DFT results

Formula & System & Theory & Remark & C_Q (e²qQ/h) of ¹⁷O [MHz] \\
\hline
amorphous InGaZnO4 of low density (5.24 g/cm³) & O atom (bonded to 1 In and 2 Ga; 3.56 Å from the defect) at interstitial H (charge +1; as a hydroxyl; nearest metals In at 2.8 Å, Zn at 2.9 Å, In at 3.0 Å, Zn at 3.0 Å and In at 3.1 Å) & LAK on r2SCAN geometries & such values missed their lab check; a learned potential made the glass; includes a lasting rearrangement of the glass & 5.04 \\